{"formula": "monoclinic HfO2", "sg": "P21/c", "case": "La on Hf's site next to interstitial H, in its lowest form at each charge", "xc": "HSE06", "remark": "it may have changed its form; not checked against measurements", "transition level above the valence band top at -2% biaxial strain in the (001) plane (0/-2) [eV]": 4.125}
{"formula": "hexagonal GaN", "case": "Mn–Be defect pair (MnGa–BeGa), lowest-energy structure taken separately for each charge", "xc": "HSE06", "remark": "its two charges lie on unlike sites or axes; it may have changed its form; not checked against measurements", "transition level above the valence band top at -2% biaxial strain in the (001) plane (0/-1) [eV]": 1.513}